Calculated properties

formula & space group & case & functional & remark & result \\
\hline
hydroxylated (101) face of α-cristobalite SiO2 with 4.9 OH nm⁻² present as single silanols & - & band of the Si-O stretch of OH bonded to Si (mixed with the bend of OH bonded to Si; motion of the slab's own bonds; the lower in wavenumber of 2 such; one mode per cell) at the reacting site before the step Zr-O-H* + HfCl4 → Zr-O-HfCl3* + HCl (earlier: ZrCl4 binds at O-H and loses Cl as HCl, then H2O replaces the grafted group's Cl with OH, releasing HCl (three times)), supercell cross-section 1.6 nm² & PBEsol & such values missed their lab check in r2SCAN+rVV10 & harmonic wavenumber 881 cm-1 \\
diamond-cubic germanium & Fd-3m & As on a lattice site paired with interstitial O, at the measured lattice, charge +1, C1 symmetry, local vibrational mode: the highest of 2, an asymmetric Ge-O-Ge stretch & r2SCAN & - & harmonic wavenumber 848 cm-1; harmonic wavenumber (64-site cell, one k-point) 845 cm-1; harmonic wavenumber (¹⁸O in place of ¹⁶O at the defect's O) 804 cm-1 \\
β-Ga2O3 & C2/m & Be on Ga's site next to Fe on Ga's site, charge 0, at a 6-fold site of Ga and a 4-fold site of Ga, C1 symmetry, local vibrational mode: the highest of 2 & r2SCAN & its lab check passed, but had no case like this & harmonic wavenumber 898 cm-1 \\
W(110) (clean) & - & band of the symmetric C-H stretch of CH3 bonded to C (2 modes per cell) at the reacting site after the step Ru(dmbd)(CO)3 → Ru(dmbd)(CO)2* + CO* (dmbd = 2,3-dimethylbutadiene), supercell cross-section 1.1 nm² & rev-vdW-DF2 & such values missed their lab check in r2SCAN+rVV10; the product may have lower forms & harmonic wavenumber (intensity-weighted mean) 2919 cm-1 \\
monoclinic zirconium(IV) oxide & - & C incorporated on the O sublattice paired with Ge incorporated on the Zr sublattice, charge +2, at a 3-fold site of O, C1 symmetry, local vibrational mode: the 2nd highest of 2 & RPBE at r2SCAN's lattice & its lab check passed, but had no case like this & harmonic wavenumber 1311 cm-1 \\
BN & F-43m & S on N's site next to interstitial H, charge 0, C3v symmetry, local vibrational mode: the highest of 2, mainly a stretch of B-H & RPBE at r2SCAN's lattice & - & harmonic wavenumber 2837 cm-1 \\
rhombohedral lanthanum aluminium oxide & R-3c & Mg incorporated on the Al sublattice paired with Si incorporated on the Al sublattice, charge 0, C1 symmetry, local vibrational mode: the only one, mostly of atoms other than the defect's Si & PBEsol at r2SCAN's lattice & its lab check passed, but had no case like this; may lie within the host's longitudinal optical band & harmonic wavenumber 760 cm-1 \\
zinc-blende gallium monophosphide & - & O incorporated on the P sublattice paired with O incorporated on the P sublattice, charge +2, C2v symmetry, local vibrational mode: the 2nd highest of 6 found about its light atoms, shared by the defect's O and O & RPBE at r2SCAN's lattice & - & harmonic wavenumber (64-site cell, one k-point) 410 cm-1 \\
4H-carborundum & - & Ti incorporated on the Si sublattice paired with a native C interstitial, 4H polytype, charge -1, Cs symmetry, local vibrational mode: the 2nd highest of 3, an asymmetric Si-C-Ti stretch & r2SCAN & may lie within the host's longitudinal optical band & harmonic wavenumber 1002 cm-1; harmonic wavenumber (¹³C in place of ¹²C at the defect's C) 986 cm-1; harmonic wavenumber (¹³C in place of ¹²C at a C 1.38 Å from the defect's C) 990 cm-1 \\
wurtzite gallium mononitride & P63mc & Mn incorporated on the Ga sublattice paired with P incorporated on the N sublattice, charge +2, C3v symmetry, local vibrational mode: the 2nd highest of 2, 2-fold degenerate, in a phonon gap & PBEsol at r2SCAN's lattice & its lab check passed, but had no case like this & harmonic wavenumber 400 cm-1 \\
Mo(110) (clean) & - & band of the torsion of CH3 bonded to three Mo (mixed with the rock of CH3 bonded to three Mo; one mode per cell) at the reacting site before the step Me* + H* → CH4 (earlier: CH4 dissociates at a bond to H), supercell cross-section 1.1 nm² & r2SCAN+rVV10 & such values missed their lab check in r2SCAN+rVV10 & harmonic wavenumber 471 cm-1; harmonic wavenumber with D in place of H 336 cm-1 \\
a-InGaZnO4 terminated by OH at an areal density of 6.9 nm⁻² & - & band of the bend of OH bonded to Al and In (one mode per cell) at the reacting site before the step O-H* + O-AlMe2* → (O)2AlMe* + CH4 (earlier: AlMe3 monomer binds at O-H and loses Me as CH4), supercell cross-section 1.2 nm² & r2SCAN+rVV10 & such values missed their lab check in r2SCAN+rVV10; one small patch, and a learned potential made the glass; noisy force constants & harmonic wavenumber 814 cm-1 \\
zinc-blende aluminium arsenide & F-43m & O incorporated on the As sublattice paired with an Al vacancy defect, charge 0, C3v symmetry, local vibrational mode: the highest of 5, 2-fold degenerate & RPBE at r2SCAN's lattice & the ground state's spin is unsure & harmonic wavenumber (64-site cell, one k-point) 470 cm-1 \\
Ru(0001) (clean) & - & band of the rock of CH3 bonded to C (mixed with the symmetric N-C stretch of CH bonded to two C and N; the 4th highest in wavenumber of 5 such; one mode per cell) at the reacting site after the step SiH3(NiPr2) → SiH3* + NiPr2*, supercell cross-section 1.0 nm² & r2SCAN+rVV10 & such values missed their lab check in r2SCAN+rVV10; the product may have lower forms & harmonic wavenumber 663 cm-1; harmonic wavenumber with D in place of H 551 cm-1 \\
zinc-blende GaAs & F-43m & O on As's site next to Si on Ga's site, charge 0, Cs symmetry, local vibrational mode: the 2nd highest of 4, an asymmetric As-Si-As stretch & RPBE at r2SCAN's lattice & - & harmonic wavenumber (64-site cell, one k-point) 413 cm-1 \\
Al(111) (clean) & - & loss peak (mostly the symmetric C-H stretch of CH3 bonded to Si) in the infrared difference spectrum (after less before, reacting groups only, field normal to the surface, 20 cm-1 line width) of the step SiMe3* → SiMe2* + Me* (earlier: SiMe3(NMe2) dissociates at its bond to NMe2), supercell cross-section 1.1 nm² & r2SCAN+rVV10 & such values missed their lab check in r2SCAN+rVV10; the product may have lower forms & harmonic wavenumber 3006 cm-1 \\